First-principles data

formula & system & functional & remark & quadrupole coupling C_Q of ⁶⁷Zn [MHz] & field-gradient asymmetry η \\
\hline
low-density amorphous structure of InGaZnO$_{4}$ at 4.75 grams per cubic centimetre & Zn atom (bonded to 4 O; 2.39 Å from the defect) at interstitial H (charge +1; as a hydroxyl; nearest metals Zn at 2.4 Å, Ga at 2.5 Å, Ga at 2.6 Å, In at 2.8 Å and In at 3.0 Å) & r2SCAN & such values missed their lab check; a learned potential made the glass; includes a lasting rearrangement of the glass & 28.3 & 0.86 \\